Ce:ZrO₂ in the antipolar Pbca phase, 12.5 cation% Ce, relaxed lattice parameters and positions (zero stress), one Zr₂₈Ce₄O₆₄ SQS, no configurational averaging by HSE06 on r²SCAN+rVV10 geometries (remark: not checked against measurements) → highest occupied state relative to that of the ferroelectric Pca2_1 phase (anion alignment) -0.11 eV, CBO with respect to the polar Pca21 phase, aligned at the anions 0.00 eV
CaRu₂P₂ (space group I4/mmm), cell and coordinates from the r²SCAN meta-GGA by r²SCAN + SOC → average Fermi velocity 6.68 ×10⁵ m/s
underdense amorphous InGaZnO₄ of density 4.75 g/cm³, O atom (bonded to 2 In and 1 Ga at 1.89 to 2.15 Å), quenched structure 6, no defects by r²SCAN with semicore states (remark: such values missed their lab check; a learned potential made the glass) → ¹⁷O QCC (C_Q) 5.33 MHz
N on O's site in amorphous In-Zn oxide (In:Zn = 2:1), at an O site originally bonded to In at 2.05 Å, In at 2.10 Å, In at 2.20 Å, In at 2.34 Å by HISS (remark: a learned potential made the glass; not checked against measurements, and a related check on crystals missed; a single hole may be bound too weakly; one site in one model) → Ec − ε(+1/0) 0.05 eV, Ec − ε(0/−1) 0.10 eV, ε(+1/0) − Ev 2.72 eV, ε(0/−1) − Ev 2.67 eV
transition state in the aqueous cleavage of the Ge-H bond of GeH(GeH3)2-H (a cluster model of germanium) by HF with acetic acid, 3 further explicit waters, etchant at 1 mol/L, its parts already together, direct path with no adduct; at this point: Ge-F forms, Ge-H breaks and 5 H transfers by B3LYP-D4/C-PCM → Ge–H_LG distance (LG: leaving group) 1.813 Å, imag. freq. (abs. value) 1072 1/cm, Ge···F distance for the bond being formed 2.074 Å, ∠(incoming group···central atom–leaving group) 175 deg
amorphous HfO₂ film between (0001)-oriented ruthenium electrodes, mean line of the regular Ru atoms inside the electrode in a stack by PBEsol ΔSCF on r²SCAN geometries (remark: one small model of the interface; the stack has a lower, rebuilt form) → ΔBE (Ru 3d, Fermi-referenced solid minus vacuum-referenced RuO₄ gas) -14.58 eV
reactant-side complex (gas-phase oxidative addition, RhCl(CO)₂ + HI → RhHClI(CO)₂), multiplicity = 1 by PBE0-D3(BJ)//ωB97X-D3(BJ) (remark: not checked against measurements) → enthalpy relative to the separated reactants at 298 K -77.2 kJ mol⁻¹
dissociation of adsorbed NHNH into adsorbed NHN and H on Rh(111) by rev-vdW-DF2 (remark: this method missed its lab check) → energy barrier for the surface reaction from the adsorbed initial state 0.86 eV, TS energy vs. gas-phase reactant -1.15 eV